| formula | symmetry | functional | formation energy [eV per atom] |
|---|---|---|---|
| RuGe$_2$ | C2/m, No. 12 | r2SCAN | -0.18 |
| Mg3MoPd12 | P4/mmm | r2SCAN | -0.37 |
| Y$_4$Rh$_2$Zn | P4/mmm, No. 123 | r2SCAN | -0.58 |
| Pd$_6$In$_2$B | Fm$\bar{3}$m, No. 225 | r2SCAN | -0.53 |
| C$_{11}$H$_{13}$NO$_4$ | P$\bar{1}$, No. 2 | r2SCAN+rVV10 | -0.32 |
| Ca$_{12}$Ag$_6$Sn | Im$\bar{3}$, No. 204 | r2SCAN | -0.28 |
| Hf$_3$Zr$_3$AuSb$_2$ | P$\bar{6}$2m, No. 189 | r2SCAN | -0.64 |
| Mg$_3$TiPt$_4$ | P4/mmm, No. 123 | r2SCAN | -0.93 |